r2SCAN run on Nb4Ru (R-3m) finished: r2SCAN electron-phonon resistivity at 300 K in the lowest-resistivity direction = 9.19 uOhm cm, ρ_max/ρ_min over crystal directions in r2SCAN = 1.21, electrical resistivity due to phonon scattering at 77 K, calculated with Ziman's formula and the r2SCAN functional = 1.24 uOhm cm, r2SCAN phonon-limited TCR at 300 K = 0.373 % per K, Drude relaxation time at 300 K (r2SCAN) = 14.6 fs, plasma energy ħω_p (r2SCAN) = 5.87 eV
r2SCAN run on Nd2Co3Al9 (Cmcm) finished: r2SCAN electron-phonon resistivity at 300 K in the lowest-resistivity direction = 37.51 uOhm cm
r2SCAN run on MgAl (P4/mmm) finished: r2SCAN electron-phonon resistivity at 300 K in the lowest-resistivity direction = 4.47 uOhm cm, ρ_max/ρ_min over crystal directions in r2SCAN = 1.13, electrical resistivity due to phonon scattering at 77 K, calculated with Ziman's formula and the r2SCAN functional = 0.55 uOhm cm, r2SCAN phonon-limited TCR at 300 K = 0.379 % per K, Drude relaxation time at 300 K (r2SCAN) = 11.7 fs, plasma energy ħω_p (r2SCAN) = 9.49 eV
r2SCAN run on Ta5W5Mo2 (C2/m) finished: r2SCAN electron-phonon resistivity at 300 K in the lowest-resistivity direction = 7.22 uOhm cm
r2SCAN run on gamma-TiCu (P4/nmm) finished: r2SCAN electron-phonon resistivity at 300 K in the lowest-resistivity direction = 16.36 uOhm cm
r2SCAN run on Zr3Rh3Ga (Cmcm) finished: r2SCAN electron-phonon resistivity at 300 K in the lowest-resistivity direction = 32.17 uOhm cm, ρ_max/ρ_min over crystal directions in r2SCAN = 4.42, electrical resistivity due to phonon scattering at 77 K, calculated with Ziman's formula and the r2SCAN functional = 12.13 uOhm cm, r2SCAN phonon-limited TCR at 300 K = 0.350 % per K, Drude relaxation time at 300 K (r2SCAN) = 6.5 fs, plasma energy ħω_p (r2SCAN) = 3.42 eV
r2SCAN run on InSnTe2 (R-3m) finished: r2SCAN electron-phonon resistivity at 300 K in the lowest-resistivity direction = 55.69 uOhm cm, ρ_max/ρ_min over crystal directions in r2SCAN = 1.11, electrical resistivity due to phonon scattering at 77 K, calculated with Ziman's formula and the r2SCAN functional = 13.62 uOhm cm, r2SCAN phonon-limited TCR at 300 K = 0.339 % per K, Drude relaxation time at 300 K (r2SCAN) = 3.8 fs, plasma energy ħω_p (r2SCAN) = 4.67 eV
r2SCAN run on Y3Pd2 (R-3) finished: r2SCAN electron-phonon resistivity at 300 K in the lowest-resistivity direction = 191.63 uOhm cm
r2SCAN run on Ca2Pt2In (C2/c) finished: r2SCAN electron-phonon resistivity at 300 K in the lowest-resistivity direction = 18.93 uOhm cm
r2SCAN run on TiRhSi (Pnma) finished: r2SCAN electron-phonon resistivity at 300 K in the lowest-resistivity direction = 93.56 uOhm cm, ρ_max/ρ_min over crystal directions in r2SCAN = 1.67, electrical resistivity due to phonon scattering at 77 K, calculated with Ziman's formula and the r2SCAN functional = 15.53 uOhm cm, phonon-limited (1/ρ)(dρ/dT) at T = 300 K = 0.376 % per K, Drude relaxation time at 300 K (r2SCAN) = 5.8 fs, plasma energy ħω_p (r2SCAN) = 2.72 eV
r2SCAN run on Ca3Pr3Si4 (Amm2) finished: r2SCAN electron-phonon resistivity at 300 K in the lowest-resistivity direction = 79.67 uOhm cm
r2SCAN run on Sc3Cu4Ge4 (Immm) finished: r2SCAN electron-phonon resistivity at 300 K in the lowest-resistivity direction = 13.90 uOhm cm, electron–phonon resistivity ρ_e-ph at 300 K times mass density = 128.9 μΩ cm g/cm³